Crystal, System, Functional, Remark, Result
"Mo(110), with half a layer of O in threefold hollows (2×1)", "one impact of a neutral 35 eV Ar atom, incident along the normal, aimed at a point 0.1 Å from the highest atom, which is O, on a line that passes 0.10 Å from O 1.1 Å above the top and 1.65 Å from Mo at the top, slab at 0 K, at the moment of the greatest force on the projectile", r2SCAN+rVV10 on r2SCAN geometries, "not checked against measurements; one trajectory, not a mean", potential energy with respect to the substrate at rest and the projectile at infinite separation 16.35 eV
H interstitial in amorphous In-Sn-O (In:Sn = 5:1), 155-atom model no. 5, HISS + transition-state theory with r2SCAN prefactors, "a learned potential made the glass; the activation energy is too high, to judge by measurements on In-Ga-Zn oxides", log10 diffusion coefficient (cm²/s) of the defect with charge +1 at T = 100 °C -19.3; log10 diffusion coefficient (cm²/s) of the defect with charge +1 at T = 200 °C -15.4; log10 diffusion coefficient (cm²/s) of the defect with charge +1 at T = 300 °C -13.0; log10 diffusion coefficient (cm²/s) of the defect with charge +1 at T = 400 °C -11.3